Simulation summary

Calculations on Rb2TeO2F4 (I4/m) (uniaxial strain ε = -2.4% along [001]) with r²SCAN yield a low-frequency dielectric constant of 5.0. Calculations on K3GeSe3 (C2/m) with r²SCAN yield a low-frequency dielectric constant of 8.3. Calculations on BeZn3Te4 (P-43m) (biaxially strained by -0.75% in the (111) plane) with PBEsol yield a low-frequency dielectric constant of 10.6. With r²SCAN+D3(BJ), we obtain for K2CdSiSe4 (I-4) a low-frequency dielectric constant of 10.5. With PBEsol, we obtain for AlB4N5 (R3m) a low-frequency dielectric constant of 8.3. With r²SCAN, we obtain for Cs2Li2Cd2Se3S (C2) a low-frequency dielectric constant of 9.8. Calculations on CsNa2BiBr6 (R3) with PBEsol yield a low-frequency dielectric constant of 8.5. Calculations on AgNaCdSiS4 (I-4) with PBEsol yield a low-frequency dielectric constant of 8.4. Calculations on LuScS2O6ClF (Pm) with PBEsol yield a low-frequency dielectric constant of 9.9. With r²SCAN, we obtain for SiCO4 (P1) a low-frequency dielectric constant of 4.4. Calculations on Sc4N2O3 (C2/m) with r²SCAN yield a low-frequency dielectric constant of 20.9. With r²SCAN, we obtain for K2SbO3F (I4mm) a low-frequency dielectric constant of 8.5. Calculations on InAlS3 (R3c) with PBEsol yield a low-frequency dielectric constant of 18.1. With r²SCAN+D4, we obtain for Na2Ga2OSe3 (C2) a low-frequency dielectric constant of 9.7. With PBEsol, we obtain for NaMg4Sb3 (R-3m) (remark: doubtful) a low-frequency dielectric constant of 18.0. Calculations on Bi2Ge2O7 (C2/m) (at p = 12 GPa) with r²SCAN yield a low-frequency dielectric constant of 21.7. In the lab, Sr2AlTaO6 (Fm-3m) shows a static permittivity of 12. Calculations on Sr2AlTaO6 (I4/m) with r²SCAN yield a low-frequency dielectric constant of 23.3. Calculations on NaLiTeO4 (I-4) with PBEsol yield a low-frequency dielectric constant of 5.0. With PBEsol, we obtain for CaSnSe2 (R-3m) (remark: doubtful) a low-frequency dielectric constant of 34.2. Calculations on ZrMo2O8 (Pmn21) (+2% uniaxial strain along [010], other dimensions held) with r²SCAN yield a low-frequency dielectric constant of 11.6. With r²SCAN, we obtain for Li2S (Pnma) (-1.5% biaxial strain in the (100) plane) a low-frequency dielectric constant of 13.4. With PBEsol, we obtain for Li2CdI4 (P-42m) (biaxially strained by +2.4% in the (001) plane) a low-frequency dielectric constant of 5.9. Calculations on Na3RbAg2Bi2 (Pm) with r²SCAN (remark: doubtful) yield a low-frequency dielectric constant of 19.4. Calculations on In2Al4P3As3 (P3m1) with r²SCAN yield a low-frequency dielectric constant of 10.7. Experiment gives unstrained CdTe (F-43m) a static permittivity of 10.6 (300 K). With r²SCAN, we obtain for sphalerite-type CdTe (applied [001]–[110] shear of +1.12%) (remark: doubtful) a low-frequency dielectric constant of 10.7. Calculations on KNaLiVSe4 (I-4) with r²SCAN+D3(BJ) (remark: doubtful) yield a low-frequency dielectric constant of 10.3. With PBEsol, we obtain for CsRbSn2O3 (C2) a low-frequency dielectric constant of 9.5. With r²SCAN+D3(BJ)-ATM, we obtain for InAl3PAs3 (Pmm2) (at p = 2 GPa) a low-frequency dielectric constant of 10.7. With PBEsol, we obtain for half-Heusler HfCoBi a low-frequency dielectric constant of 28.1. Calculations on NaCaLaCl6 (P3) with PBEsol yield a low-frequency dielectric constant of 10.7. Calculations on MgHgZn2Te3Se (Cm) with PBEsol (remark: doubtful) yield a low-frequency dielectric constant of 12.7. With r²SCAN, we obtain for CaBiAsO6 (P312) (+1% biaxial strain parallel to (11-20), zero out-of-plane strain) a low-frequency dielectric constant of 11.6.